DFT results

compound & symmetry & system & functional & remark & result \\
\hline
Pb2CdBeS4 & P3m1 & - & LDA & - & mean electron effective mass 0.87 m_e \\
Al$_{6}$CoNiPt$_{2}$ & P3m1 & - & MACE-MPA-0 (machine-learned potential) & without LO-TO splitting & highest zone-center phonon frequency 369 cm-1 \\
Ge$_{7}$Pb$_{3}$ & I$\bar{4}$m2 & - & PET-OMat-S (machine-learned potential) & without LO-TO splitting & highest zone-center phonon frequency 269 cm-1 \\
Hf$_{4}$In$_{5}$Zn$_{2}$ & P2/m & - & HISS & - & volume 20.4 Å³/atom \\
BMn$_{2}$Pd & Cmcm & - & PET-OMat-S (machine-learned potential) & not the ground state & volume 11.1 Å³/atom \\
ordered Sn$_{0.2}$Ge$_{0.8}$Se & C2/m & +0.5% uniaxial strain along [100] & r2SCAN & - & lattice constant a 13.46 Å; lattice constant b 4.021 Å; lattice constant c 9.895 Å; density 5.737 g/cm³; mean distance to the nearest neighbour 2.762 Å; shortest distance from Se to its first shell of neighbours 2.709 Å \\
MgNiO$_{2}$ & Pmmm & - & CAM-B3LYP & - & calculated band gap 7.82 eV \\
Al$_{8}$Fe$_{4}$La & I4/mmm & -2.25% biaxial strain in the (001) plane, other dimensions held & AM05 & - & density of states within about 0.4 eV of the Fermi level 0.630 states/eV per atom; spin polarisation near the Fermi level -28.81 %; largest spin moment on one atom 1.414 μB \\
CsKTeSe & P3m1 & - & LDA & - & volume 39.6 Å³/atom \\
Mo$_{2}$Nb$_{3}$Ti$_{2}$ & R$\bar{3}$m & - & HSE06 & - & formation energy -0.04 eV/atom \\
AuO$_{2}$Sr & C2/m & -1% uniaxial strain along [010] & MS-B86bl & - & volume 16.3 Å³/atom \\
C$_{14}$H$_{24}$Ge$_{2}$ & C2/m & at 4 GPa & HSE06+D3 & - & longest distance from H to its first shell of neighbours 1.088 Å; change in volume -18.53 % \\
lithium thioantimonate(III) (Li$_{3}$SbS$_{3}$) & R$\bar{3}$ & +2% biaxial strain in the (0001) plane & WC & - & calculated band gap 2.05 eV \\
Br$_{2}$IPb & C2/m & - & HSE06+D3 & - & volume 48.3 Å³/atom \\
CdGe$_{2}$ & R$\bar{3}$m & on the lattice of MgGe2 & HSE06 & - & calculated band gap 0.00 eV \\
AgF$_{6}$Na$_{2}$Tl & R3 & at 7.5 GPa & r2SCAN & - & volume 12.8 Å³/atom \\